Computed values

Calculations on a neutral O vacancy (site 3 of 4) in Ba2Ti5O9 in P4/mmm (32-atom cell) with PBEsol yield a DOS within ~0.4 eV of EF of 0.367 states/eV per atom. With PBEsol, we obtain for OsW3S4 in P-1 a calculated bandgap energy of 0.00 eV. With HSE06, we obtain for a neutral vacancy on the nitrogen sublattice (next to 4 Sc and 2 Ti) in TiSc3N4 in Cmmm (vs. pure elements, 32 atoms/cell) (remark: doubtful: it includes the strain energy of another functional's geometry) an E_f of 3.76 eV. Calculations on the (110) facet of Cu5NiPt4 in C2/m (film 10.9 angstroms in thickness) with optPBE-vdW yield an electron work function of 5.26 eV. With LDA, we obtain for tellurium substituting for cadmium in wurtzite cadmium sulfide (1/24 substitution) (remark: doubtful: it includes the strain energy of another functional's geometry) a substitution energy of 3.07 eV. With HSE06, we obtain for a (10-10) film of CoSn (about 10 Å thick, with Si for the outermost Sn) a calculated bandgap energy of 0.00 eV. With LDA, we obtain for the (11-20) surface of BaMgAuAg in R3m (7.1 Å film) (remark: doubtful: it includes the strain energy of another functional's geometry) a specific surface energy of 0.96 J m-2. With PBEsol+SOC, we obtain for Al3Tm in Pm-3m a DOS within ~0.2 eV of EF of 2.292 states/eV per atom, a maximum spin magnetic moment on a single atom of 1.157 μ_B and a largest orbital moment magnitude on any atom of 2.044 μ_B. With PBEsol, we obtain for a neutral vacancy on the gold sublattice (site 1 of 4) in Al8Au4CaSi in P4mm (calculated in a cell of 28 atoms) a DOS within ~0.4 eV of EF of 0.309 states/eV per atom. With r2SCAN, we obtain for ordered Ba0.5Sr0.5Se0.75Te0.25 in Pmmm a mean atomic volume of 35.9 Å3/atom. With HSE06, we obtain for silicon substituting for nitrogen (site 4 of 5) in ordered Sc0.2Al0.8N in Cm (1/15 substitution) a calculated ε(lowest unoccupied) − ε(highest occupied) of 1.209 eV, a net spin magnetisation per cell of 1 μ_B and a maximum spin magnetic moment on a single atom of 0.275 μ_B. With PBEsol+DMFT, we obtain for a neutral Si-on-Mo antisite in MoSi in P4/nmm (32-atom cell) a largest persistent d-electron local moment in the paramagnet of 0.080 μ_B and a maximum short-time (τ = 0) d-shell moment of 1.723 μ_B. With SevenNet-l3i5 (machine-learned potential), we obtain for BiYO3 in R-3 a mean atomic volume of 15.9 Å3/atom. With r2SCAN, we obtain for the (001) facet of potassium hexabromoiridate(IV) in C2/m (film 5.9 angstroms in thickness) a net magnetization of 0.11 Bohr magnetons per atom. Calculations on CrPdAu2 in P4/mmm with SevenNet-l3i5 (machine-learned potential) (remark: doubtful: it relaxed to a cell whose proportions differ from the given one's by over 8%) yield a mean atomic volume of 16.9 Å3/atom. Calculations on the (100) facet of CuIrBa in C2/m (film 10.6 angstroms in thickness) with r²SCAN+SOC (remark: doubtful: it includes the strain energy of another functional's geometry) yield a specific surface energy of 0.63 J m-2. With AM05, we obtain for selenium substituting for chlorine in KClF2 in R-3m (1/8 substitution) a net spin magnetisation per cell of 1 μ_B and a maximum spin magnetic moment on a single atom of 0.804 μ_B. Calculations on the (110) facet of Fe2HfGe in Fm-3m (film 4.2 angstroms in thickness) with PBEsol yield a maximum spin magnetic moment on a single atom of 1.007 μ_B. Calculations on the (11-20) surface of SrCu in R-3m (8.5 Å film) with optB88-vdW (remark: doubtful) yield a DOS within ~0.2 eV of EF of 0.480 states/eV per atom. Calculations on the (11-20) facet of InCuO3 in R3m (film 6.8 angstroms in thickness) with r²SCAN+D4 yield an E_vac − E_CBM of 5.59 eV. Calculations on PdPtLa2AsP in Cm with r2SCAN yield a density of 8.687 g cm⁻³, an average distance from each atom to its closest neighbor of 2.687 Å, a length of lattice vector a of 17.87 Å, a lattice parameter b of 4.309 Å, a c of 7.494 Å and a β angle of the conventional unit cell of 114.8 °. Calculations on LiMgInO3 in Imm2 with PBEsol yield a lowest q = 0 optical phonon frequency ν_opt (minus sign if imaginary) of 168.2 cm^-1, an average high-frequency dielectric constant of 3.976 and a n∞ (orientational average) of 1.994. With MS-PBEl, we obtain for the (001) facet of Sn4Ag2Au in C2/m (film 16.6 angstroms in thickness) an electron work function of 4.04 eV. With SevenNet-l3i5 (machine-learned potential), we obtain for Ta substituting for Ti in Ti2Rh in I4/mmm (1 in 18) a substitution energy of 0.31 eV. With r2SCAN, we obtain for RbAgInCl6 in C2 a shortest interatomic contact of 2.453 Å. With PBEsol, we obtain for ordered Hf2TiSi0.5Ge1.5 in Cm a DOS within ~0.4 eV of EF of 0.659 states/eV per atom and an E_mix (ref. Hf2TiSi2 and Hf2TiGe2, both C2/m) of -11.28 meV atom⁻¹. With DD-r²SCANH, we obtain for VCu3STe3 in R3m a calculated bandgap energy of 1.25 eV. Calculations on the (10-10) facet of ordered Ba0.5Sr0.5 in P-3m1 (film 14.7 angstroms in thickness) with WC yield an electron work function of 2.39 eV. Calculations on FeMn3Hf2 in P6_3/mmc with PBEsol yield a lowest q = 0 optical phonon frequency ν_opt (minus sign if imaginary) of 76.74 cm^-1. With MACE-MPA-0 (machine-learned potential), we obtain for Ge substituting for Al (next to 8 Al and 4 Mo) in TaTiMo2Al12 in Fmmm (1 in 24) a substitution energy of 0.87 eV. With r2SCAN, we obtain for a neutral arsenic-on-sulfur antisite (site 2 of 2) in Sc4SiAsS2 in P2/m (calculated in a cell of 32 atoms) a DOS within ~0.4 eV of EF of 0.234 states/eV per atom. Calculations on a neutral vacancy on the sodium sublattice in TaSr3NaO6 in R-3c (vs. pure elements, 44 atoms/cell) with HSE06 (remark: doubtful: it includes the strain energy of another functional's geometry) yield an E_f of 4.12 eV.